DFT results

Within rev-vdW-DF2, COOH coadsorbed with EtCp on Rh(211) (EtCp preadsorbed at 1.7 nm⁻²) (A = 1.78 nm²) (remark: this method missed its lab check on clean surfaces; the clean surface's cell may differ in width) is found to have a change in adsorption energy relative to the clean surface (positive = weaker binding) of -0.16 eV. Ru(CO)2 adsorbed on Ru(0001) with an O precoverage of 9.8 nm⁻² (A = 1.02 nm²) was studied in RPBE//rev-vdW-DF2 (remark: the same calculation in rev-vdW-DF2 missed its lab check on clean surfaces; a ligand is bound by another atom than usual), where its change in adsorption energy relative to the clean surface (positive = weaker binding) equals 0.76 eV.